Calculated properties

With HSE06 + one-dimensional multiphonon theory, we obtain for an arsenic antisite on the gallium site adjacent to a gallium monovacancy in GaAs (net spin 2 μB at charge +1 and 1 μB at charge 0) (remark: the same atoms are lower as another defect; the spin is unsure; the carrier changes its orbital on the way; from an extrapolated curve; near or past the s-wave limit, so it only shows fast capture; such values missed their lab check badly, and real capture can be far faster) a direct multiphonon capture cross-section at 300 K (hole capture at charge 0) of 5.7e-14 cm², a direct multiphonon capture cross-section at 150 K (hole capture at charge 0) of 1.1e-13 cm², a direct multiphonon capture cross-section at 450 K (hole capture at charge 0) of 3.9e-14 cm², a direct multiphonon capture coefficient at 300 K (hole capture at charge 0) of 8.7e-07 cm³/s and an activation energy of the capture cross-section near 300 K (hole capture at charge 0) of -0.02 eV.

Calculations on interstitial In in zinc-blende InP (F-43m) (net spin 0 μB at charge +3 and 1 μB at charge +2) with r²SCAN + one-dimensional multiphonon theory with HSE06 coupling (remark: other routes probably dominate; depends on where the coupling is taken; such values missed their lab check badly, and real capture can be far faster) yield a direct multiphonon capture cross-section at 300 K (hole capture at charge +2) of 2.5e-21 cm².

With HSE06 + one-dimensional multiphonon theory, we obtain for arsenic replacing nitrogen adjacent to boron replacing gallium in GaN (net spin 0 μB at charge +2 and 1 μB at charge +1) (remark: one vibration describes it poorly; from an extrapolated curve; other routes probably dominate; depends on where the coupling is taken; such values missed their lab check badly, and real capture can be far faster) a direct multiphonon capture cross-section at 300 K (electron capture at charge +2) of 2.1e-16 cm², a direct multiphonon capture cross-section at 150 K (electron capture at charge +2) of 1.8e-16 cm², a direct multiphonon capture cross-section at 450 K (electron capture at charge +2) of 2.9e-16 cm², a direct multiphonon capture coefficient at 300 K (electron capture at charge +2) of 5.5e-09 cm³/s and an activation energy of the capture cross-section near 300 K (electron capture at charge +2) of 0.02 eV.

Calculations on an oxygen monovacancy in argutite (GeO₂) (net spin 0 μB at charge +2 and 1 μB at charge +1) with HSE06 + one-dimensional multiphonon theory (remark: one charge is never the lowest (negative U); from an extrapolated curve; near or past the s-wave limit, so it only shows fast capture; such values missed their lab check badly, and real capture can be far faster) yield a direct multiphonon capture cross-section at 300 K (electron capture at charge +2) of 6.4e-12 cm², a direct multiphonon capture cross-section at 150 K (electron capture at charge +2) of 1.4e-11 cm², a direct multiphonon capture cross-section at 450 K (electron capture at charge +2) of 3.8e-12 cm², a direct multiphonon capture coefficient at 300 K (electron capture at charge +2) of 0.00014 cm³/s and an activation energy of the capture cross-section near 300 K (electron capture at charge +2) of -0.03 eV.